| crystal | space group | system | functional | volume [Å³/atom] |
|---|---|---|---|---|
| tetragonal ordered W0.75Mo0.25O3 | P4, #75 | -3% axial strain in the [001] direction | SevenNet-l3i5 (machine-learned potential) | 14.1 |
| orthorhombic ordered Hf0.5Ti0.5Ge | Pmma, #51 | (001)-plane biaxial strain: -0.75% | LDA | 16.5 |